Computed values

When the aqueous cleavage of the In-O bond of In(OH)2(H2O)-OGa(OH)2(H2O) (a cluster model of an oxide of In, Ga, Zn or Sn, such as IGZO or ITO) by H2O2 (keeping its O-O bond) (plus 3 explicit H2O, etchant conc. 1 M, route beginning with attachment of the incoming group to the metal) is calculated with LC-ωPBE-D3(BJ)/SMD//B3LYP-D4 (remark: this method missed its lab check; includes the metal's uptake of water; the metal may hold too few waters; forms with a further bridge, which can be much lower, were left out), the Gibbs energy of the product complex relative to the separated reactants (25 °C) is -19.0 kJ/mol. We ran HSE06 on r²SCAN geometries on W_Mg-doped MgZnO2 (Pmc21) at 12.5% site fraction, 2.6×10²¹ W/cm³ (ordered alloy supercell, periodic charge-neutral doping, pristine r2SCAN lattice constants, SOC not included) (remark: not checked against measurements; the host is distorted throughout the cell) and found that its shift of the valence band edge on doping (aligned at the host's cores) is -0.052 eV, its spectral weight kept by the valence band edge is 53 %, its share of the valence band edge on W is 0.2 % and its spin splitting of the valence band edge (minority minus majority) is 0.033 eV. When Cd at the Ga position next to Mg at the Ga position in wurtzite gallium nitride (N↑ − N↓ equivalent to 2 μB at q = 0 and 1 μB at q = -1) is calculated with DD-r²SCAN (remark: such values missed their lab check), the vertical emission energy if radiative (electron capture at charge 0) is 2.65 eV and the vertical photoionization energy (hole release from charge 0) is 1.04 eV. We ran LAK ΔSCF on r²SCAN geometries on a Zn atom (with a share of the trapped electrons; neighbours O at 1.92 and 1.95 Å; nearest metal Zn at 2.48 Å; 1.55 Å from the defect) at an O vacancy (charge 0; the missing O was bonded to 4 Zn; nearest metals Zn at 1.5 Å, Zn at 1.5 Å, Zn at 1.9 Å, Zn at 2.4 Å and Zn at 3.4 Å) in amorphous Ga-Zn mixed oxide with a molar Ga-to-Zn ratio of 1:5 (remark: not checked against measurements; a learned potential made the glass) and found that its core-level Zn 2p binding-energy shift (relative to its element's mean in the defect-free film) is 0.56 eV. When the reaction O-H* + Si(OMe)4 → O-Si(OMe)3* + MeOH (first ligand exchange) on (0001) surface of α-Al2O3, hydroxylated with 15.3 bridging OH per nm² (lateral cell size 1.37 nm²) is calculated with transition-state theory on HSE06-D3(BJ)//r²SCAN+rVV10 (remark: r2SCAN+rVV10 missed its lab check on barriers), the log10 of the rate constant of crossing the barrier in s⁻¹ (from the adsorbed state, 100 °C) is 3.6, the log10 of the rate constant of crossing the barrier in s⁻¹ (from the adsorbed state, 200 °C) is 5.5, the log10 of the rate constant of crossing the barrier in s⁻¹ (from the adsorbed state, 300 °C) is 6.7 and the log10 of the rate constant of crossing the barrier in s⁻¹ (from the adsorbed state, 400 °C) is 7.5. When the reaction Rh(cod)(Cp)* → Rh(cyclo[CCHCHCHCH])(cod)* + H* on Rh(211) precovered with 1.1 (Cp) per nm² (1.78 nm² cell, cod: 1,5-cyclooctadiene) is calculated with rev-vdW-DF2 (remark: this method missed its lab check on clean surfaces' barriers), the energy of the transition state relative to the gas-phase reactant is -2.14 eV and the energy of the transition state less that on the clean surface, both relative to the gas is 0.55 eV. When an O atom (bonded to 4 In; 3.43 Å from the defect) at an O vacancy holding one H (charge -1; as H on metal; the missing O was bonded to 3 In; nearest metals In at 1.4 Å, In at 2.2 Å, In at 2.6 Å, In at 3.6 Å and Ga at 3.8 Å) in amorphous In-Ga-Zn-O (In:Ga:Zn = 4:1:1) is calculated with HSE06 on r²SCAN geometries (remark: such values missed their lab check; a learned potential made the glass; metals trap two of the electrons, and in HSE06 such forms are almost never as stable as charge +1; includes a lasting rearrangement of the glass), the quadrupole coupling C_Q of ¹⁷O is -1.28 MHz. When S on P's site next to interstitial H in zinc-blende InP (F-43m) (in its lowest form at each charge) is calculated with DD-r²SCAN (remark: the pair may not be bound), the relaxation volume (charge +2, Fermi level at the valence band top) is 17.8 Å³, the relaxation volume (charge +2, Fermi level at the conduction band bottom) is 45.8 Å³, the slope of the formation energy with tensile biaxial strain in the (001) plane (charge +2, Fermi level at the valence band top, minimum over orientations) is -72 meV/%, the slope of the formation energy with tensile biaxial strain in the (001) plane (charge +2, Fermi level at the valence band top, maximum over orientations) is -72 meV/%, the slope of the formation energy with tensile strain under uniaxial stress along [110] (charge +2, Fermi level at the valence band top, minimum over orientations) is -46 meV/% and the slope of the formation energy with tensile strain under uniaxial stress along [110] (charge +2, Fermi level at the valence band top, maximum over orientations) is -25 meV/%. We ran r²SCAN ΔSCF on r²SCAN+rVV10 geometries on an F atom (bonded to Ti; accepting an H bond from O; one of 3 alike) of intact adsorbed TiF4 on amorphous HfO2 with 6.7 OH per nm² (coverage 0.84 per nm²) (remark: its lab check passed, but had no case like this; one small patch, and a learned potential made the glass; partly dissociated, with a bond stretched by over 18%; a bond of the surface opens) and found that its core-level F 1s binding energy (from the vacuum level of the adsorbate-free surface, calibrated to one measured line) is 689.46 eV. When the product adduct Sn(N(CH3)2)3(CH3O)···HN(CH3)2 of the gas-phase protolysis of Sn(N(CH3)2)4 by CH3OH (in the singlet electronic state) is calculated with ωB97X-D3(BJ), the Sn-N distance (bond that the reaction breaks) is 2.48 Å, the Sn-N Mayer bond order (bond that the reaction breaks) is 0.32, the H-O distance (bond that the reaction breaks) is 2.26 Å, the H-O Mayer bond order (bond that the reaction breaks) is 0.00, the Sn-O distance (bond that the reaction forms) is 1.99 Å and the Sn-O Mayer bond order (bond that the reaction forms) is 0.77. We ran HSE06 on r²SCAN+rVV10 geometries on rock salt ZnO with Zr on 2.08% of the cation sites and compensating vacancies on 2.08% of the cation sites (stress-free, one quasi-random Zn46ZrO48 cell) (remark: the same calculation in r2SCAN+rVV10 missed its lab check) and found that its energy relative to the wurtzite phase is 217.8 meV per formula unit. When Ge on Al's site next to Zn on Al's site in wurtzite AlN (P63mc) (charge -1, spin 1/2, about C1 symmetry, nucleus: Zn with 4 N at 2.01 to 2.06 Å, part of the defect, 3.24 Å from the atom with the most spin) is calculated with HSE (remark: this charge is never the stable one), the quadrupole coupling eQVzz/h of ⁶⁷Zn is 4.51 MHz, the field-gradient asymmetry η is 0.66 and the net spin on the atom (in its Voronoi cell) is 0.000 electrons. When polar Pca2₁ Hf0.5Zr0.5O2 containing Ba on 3.12% of cation sites together with compensating O-site vacancies on 1.56% of O sites (ε_xx = ε_yy = -3% referred to the polar phase's (111) plane, this phase's own lowest-energy orientation, one SQS realization, Zr16Hf15BaO63) is calculated with DFT-LDA (remark: not checked against measurements), the energy relative to the polar Pca21 film is 0.0 meV per formula unit. We ran RPBE+D4 on H diffusion along the coincidence interface of Ir(111) with two sheets of graphene (lattice-matched at 13:16 surface cells with a 13.9° twist, mismatch strain of -0.5% and -0.5% taken up by graphene) (remark: the same calculation in r2SCAN missed its lab check; an idealized interface) and found that its activation energy including any defect formation (along [-101]) is 0.09 eV, its activation energy including any defect formation (along [1-21]) is 0.09 eV, its activation energy in the easiest direction minus the bulk's is -0.35 eV and its activation energy in the easiest direction minus the bulk's, plus the segregation energy is -1.68 eV. When an F atom (bonded to W; one of 5 alike) of intact adsorbed WF6 on bare Ge(100), with buckled dimers (p(2×2)) (coverage 0.78 per nm²) is calculated with r²SCAN on r²SCAN+rVV10 geometries (remark: partly dissociated, with a bond stretched by over 18%), the Bader charge of F (ground state) is -0.62 e and the range of the initial-state F 1s shifts over the like atoms (highest less lowest) is 0.45 eV. When Al at the Zr position next to C at the O position in m-zirconia (charge +2, spin 1/2, on the O site with 3 Zr at a mean 2.09 Å, about C1 symmetry, nucleus: O with 1 C at 1.34 Å and 2 Zr at 2.10 to 2.36 Å, 1.34 Å from the atom with the most spin) is calculated with HSE, the principal ¹⁷O hyperfine value (smallest in size) is 7.74 MHz, the principal ¹⁷O hyperfine value (middle in size) is 8.88 MHz, the principal ¹⁷O hyperfine value (largest in size) is -47.6 MHz and the core-polarization part of the isotropic ¹⁷O hyperfine coupling is 14.3 MHz. We ran HSE on Se at the O position in normal spinel magnesium aluminate and found that its zero phonon line (electron capture at charge +1) is 5.06 eV, its relaxation energy (electron capture at charge +1) is 1.20 eV, its mean phonon energy (electron capture at charge +1) is 75 meV, its lower bound on the Huang Rhys factor (electron capture at charge +1) is 16.1, its classical barrier to nonradiative capture (electron capture at charge +1) is 3.10 eV and its emission peak if radiative (electron capture at charge +1) is 3.86 eV. When Au at the Ga position in zinc-blende gallium arsenide (charge +1, spin 3/2, about C3v symmetry, nucleus: As with 4 Ga at 2.45 to 2.46 Å, 6.21 Å from the atom with the most spin, mean of 3 alike) is calculated with HSE (remark: the ground state is unsure), the net spin on the atom (in its Voronoi cell) is 0.036 electrons, the net s spin on the atom (in its PAW sphere) is 0.002 electrons and the net p spin on the atom (in its PAW sphere) is 0.020 electrons. We ran CCSD(T)//ωB97X-D3(BJ) on the gas-phase ion-pair formation e⁻ + AlH(NMe2) → AlH⁻ + NMe2⁺ (rearranged) + e⁻ (remark: not checked against measurements) and found that its thermochemical threshold energy at 0 K is 8.04 eV. When 2H-MoS2:Br (P63/mmc, [Br] = 3.7×10²⁰ cm⁻³, 1% of S sites) (bulk layered crystal, periodic neutral dopants, undoped r2SCAN+rVV10 lattice, site symmetry m, no SOC) is calculated with TASK on r²SCAN+rVV10 geometries (remark: not checked against measurements; another form is close in energy, and other methods may prefer it), the calculated mean energy of the lowest majority-spin impurity band in the gap (above the valence band edge) is 0.83 eV, the calculated bottom of the lowest majority-spin impurity band in the gap (above the valence band edge) is 0.80 eV, the calculated top of the lowest majority-spin impurity band in the gap (above the valence band edge) is 0.85 eV, the filling of the lowest majority-spin impurity band in the gap is 100 %, the share on Br of the lowest majority-spin impurity band in the gap is 10 % and the share on Br's neighbors of the lowest majority-spin impurity band in the gap is 61 %. When vacancy-mediated migration of Cr in molybdenum monocarbide (P-6m2, hexagonal) (replacing molybdenum, with a molybdenum-site vacancy as its partner) is calculated with PBEsol on r²SCAN geometries (remark: not checked against measurements; activation energies built on it missed their lab check), the migration barrier (within the (001) plane) is 3.17 eV, the upper bound on the migration barrier (in all three dimensions) is 3.50 eV and the top of the highest hop in which the guest moves (above the lowest guest-vacancy pair) is 2.90 eV. When the reaction MoH* + H* → Mo* + H2* on Mo/Si-terminated tetragonal MoSi2(110) is calculated with optB88-vdW//rev-vdW-DF2 (remark: this method puts whole depositions too far uphill), the reaction energy (each species adsorbed separately) is 0.18 eV. We ran TASK on r²SCAN geometries on Mg-substituted 4H-SiC (P63mc, dopant concentration 7.6×10²⁰ cm⁻³, 1.56% of C positions) (q = 0 dopants repeated periodically, hexagonal site bonded to 4 Si, r2SCAN lattice constants of the undoped host, Cₛ site symmetry, spin-orbit omitted) (remark: not checked against measurements; another form is close in energy, and other methods may prefer it) and found that its calculated mean energy of the majority-spin impurity band in the gap (above the valence band edge) is 1.56 eV, its calculated bottom of the majority-spin impurity band in the gap (above the valence band edge) is 1.27 eV, its calculated top of the majority-spin impurity band in the gap (above the valence band edge) is 1.84 eV, its filling of the majority-spin impurity band in the gap is 100 %, its share on Mg of the majority-spin impurity band in the gap is 5 % and its share on Mg's neighbors of the majority-spin impurity band in the gap is 38 %. We ran HSE on Mg on Zn's site next to interstitial F in InGaZnO4 (P2/m) (with its cations ordered, net spin 2 μB at charge +1 and 1 μB at charge 0, in a metastable form at charge 0) (remark: the same atoms are lower as another defect; the spin is unsure; from an extrapolated curve; such values missed their lab check) and found that its relaxation energy (charge +1, from the geometry of charge 0) is 1.20 eV and its Huang Rhys factor (charge +1, from the geometry of charge 0) is 43.